{"compound": "cubic MgO", "space_group": "Fm-3m, cubic", "system": "Zr dopant on a Mg site, net charge +2 e", "method": "r²SCAN", "separation between the zirconium atom and each of its 6 nearest oxygen atoms [Å]": 2.09, "Zr–O bond-stretching force constant (6 nearest O neighbours) [eV/Å²]": 7.3}
{"compound": "clean platinum (111) surface", "system": "reaction [C2H4O]H* + HfCl4 → [C2H4O]HfCl3* + HCl at a full inhibitor layer of ethanol (bound by EtOH → C2H5O* + ½ H2; 4.2 per nm²), 1.67 nm² supercell", "method": "r2SCAN+rVV10", "remark": "not checked against measurements; the reference layer relaxed to a lower form", "energy of the separated products relative to the separated reactants [eV]": -0.36}
{"compound": "isolated neutral Ir–Pt diatomic system", "system": "head-on impact, CM-frame energies, lowest electronic state obtained", "method": "scalar-relativistic MP2", "remark": "not checked against measurements; lacks spin-orbit coupling, which matters here; less sure, as one determinant describes the pair poorly; far from CCSD(T), as second order isn't enough", "r_min(E = 1 eV) [Å]": 1.811}
{"compound": "NaCl-type Ga0.75Sc0.25N with Lu substituting 2.08% of the cations", "system": "no applied stress, one SQS realization with cell contents Ga35Sc12LuN48", "method": "LDA", "remark": "not checked against measurements", "unit-cell parameter a [Å]": 4.266}